Simulation summary

elementary step cyclo[CH2CH2CH2CH2CHCH]* → cyclo[CH2CH2CH2CHCHCH]* + H* on the Mo(321) surface | harmonic transition-state theory on RPBE//rev-vdW-DF2 | log10 of the forward rate constant in s⁻¹ (200 °C): 11.2 | log10 of the forward rate constant in s⁻¹ (300 °C): 11.6 | log10 of the forward rate constant in s⁻¹ (400 °C): 11.9 | log10 of the backward rate constant in s⁻¹ (300 °C, per site at unit coverages): 4.3 | log10 of the reaction probability per collision from the gas (300 °C): -0.3
splitting of the adsorbed acetylacetonate complex RuO(acac) into surface-bound Ru(acac) and O species on Ru(0001), acac: acetylacetonate | harmonic transition-state theory on optB88-vdW//rev-vdW-DF2 (remark: the same calculation in rev-vdW-DF2 missed its lab check on barriers) | log10 of the forward rate constant in s⁻¹ (200 °C): 9.4 | log10 of the forward rate constant in s⁻¹ (300 °C): 10.2 | log10 of the forward rate constant in s⁻¹ (400 °C): 10.9 | log10 of the backward rate constant in s⁻¹ (300 °C, per site at unit coverages): 6.2